DFT results

We ran r²SCAN on hexagonal MgIrGe (magnesium iridium germanide) (space group P-62m) and found that its ΔE_f is -0.5 eV per atom.
When a F substitutional on N (F_N) in B1 InN (doped with 6.25% fluorine) is calculated with r²SCAN, the a-axis lattice constant is 4.712 Å, the mean distance between the dopant and its 6 nearest neighbours is 2.469 Å and the relative change in volume per atom is 3.255 %.
When a (001)-oriented surface of B1 SrS (9.0 Å thick layer) is calculated with LDA, the E_vac − E_CBM is 2.4 eV.
We ran WC on PtCoO2 (space group R-3m) and found that its average DOS within approximately ±0.4 eV of the Fermi level is 0.258 states/eV per atom.
When a neutral In antisite on the Ga site (In_Ga) (site 3 of 6) in triclinic Ga6In2P3As5 (space group P1) (supercell of 32 atoms) is calculated with mBEEF, the calculated maximum gap around the Fermi energy is 0.950 eV and the calculated HOMO-LUMO gap is 0.950 eV.
We ran PBEsol+DMFT on a (110)-oriented surface of cubic intermetallic IrRhAl2 (space group Fm-3m) (6.3 Å thick layer) and found that its maximum long-time d-shell magnetic moment in the paramagnetic phase is 0.073 Bohr magnetons, its max. instantaneous d moment is 1.125 Bohr magnetons and its QP mass enhancement is 1.050.
When orthorhombic intermetallic Co5Cu3 (space group Fmm2) is calculated with PBEsol, the average DOS within approximately ±0.4 eV of the Fermi level is 1.048 states/eV per atom, the spin polarization near the Fermi level is -65.19 % and the largest atomic spin magnetic moment is 1.624 Bohr magnetons.
When a sheet of SnGeS3 (space group P21/c) (1 layer) is calculated with optB86b-vdW, the E_vac − E_VBM is 5.8 eV.
We ran PBEsol+D3(BJ) on the (100) surface of Sr4SbTe2Cl (space group I4/mmm) (13.0 Å film) and found that its E_vac − E_CBM is 2.0 eV.
When hexagonal intermetallic SrCaPt6Ga4 (space group P6/mmm) is calculated with AM05 (remark: doubtful), the average DOS within approximately ±0.4 eV of the Fermi level is 0.242 states/eV per atom.
We ran HSE06 on a neutral vacancy on the Nb sublattice (V_Nb) (site 6 of 7) in orthorhombic intermetallic Nb13W3 (space group Amm2) (supercell of 32 atoms, under niobium-rich conditions) (remark: doubtful: it includes the strain energy of another functional's geometry) and found that its formation energy is 3.1 eV.
When rhombohedral Y8Ge3TeSe4 (space group R-3m) is calculated with r²SCAN, the a-axis lattice constant is 8.330 Å and the unit-cell parameter c is 20.35 Å.
When orthorhombic GaNb4Te6Se2 (space group Imm2) is calculated with r²SCAN, the average DOS within approximately ±0.4 eV of the Fermi level is 0.411 states/eV per atom.
We ran PBEsol+DMFT on Mn2FePd3Ni3 (space group R32) (remark: not the ground state) and found that its maximum long-time d-shell magnetic moment in the paramagnetic phase is 3.789 Bohr magnetons and its max. instantaneous d moment is 3.899 Bohr magnetons.
We ran PBEsol on monoclinic intermetallic Y3Ag8 (space group C2/m) and found that its ΔE_f is -0.3 eV per atom.
We ran PBEsol on WCuAl (space group P3112) (remark: without LO-TO splitting) and found that its highest-frequency Γ mode without LO–TO splitting is 363 cm-1.
When the (11-20) surface of Hf2PdNi3Al2 (space group P3m1) (10.2 Å film) is calculated with r²SCAN, the average DOS within approximately ±0.2 eV of the Fermi level is 0.622 states/eV per atom.
We ran r²SCAN on a Cd substitutional on Si (Cd_Si) (site 3 of 4) in 8H-SiC (doped with 12.5% cadmium) and found that its a-axis lattice constant is 3.085 Å, its unit-cell parameter c is 21.25 Å, its mean distance between the dopant and its 4 nearest neighbours is 2.287 Å and its relative change in volume per atom is 6.006 %.
We ran PBEsol on a (11-20) film of IrRhZn4Si2 (about 8 Å thick, with Ru for the outermost Ir) and found that its WF is 4.8 eV.
We ran r²SCAN on tetragonal intermetallic Co4PdAl5 (space group P4/mmm) and found that its average DOS within approximately ±0.2 eV of the Fermi level is 0.303 states/eV per atom.
When a (11-20)-oriented surface of rhombohedral CsCrSe2 (cesium chromium selenide) (space group R-3m) (9.6 Å thick layer) is calculated with r²SCAN, the E_vac − E_VBM is 3.3 eV.
When a (110)-oriented surface of cubic intermetallic Mn2RuSn (space group F-43m) (8.6 Å thick layer) is calculated with HSE06 (remark: doubtful: it includes the strain energy of another functional's geometry), the γ_surf is 1.1 J/m2.
When a Zn substitutional on Si (Zn_Si) in trigonal Fe3Al2Si (iron aluminum silicide) (space group P-3m1) (1 out of 9) is calculated with PBEsol, the average DOS within approximately ±0.4 eV of the Fermi level is 0.942 states/eV per atom, the spin polarization near the Fermi level is -35.48 %, the total magnetic moment per cell is 10.55 Bohr magnetons and the largest atomic spin magnetic moment is 0.634 Bohr magnetons.
When a Ni substitutional on Co (Ni_Co) in rhombohedral intermetallic CoAg2Al2 (space group R3m) (1 out of 7) is calculated with PBEsol+DMFT, the maximum long-time d-shell magnetic moment in the paramagnetic phase is 0.604 Bohr magnetons and the max. instantaneous d moment is 1.512 Bohr magnetons.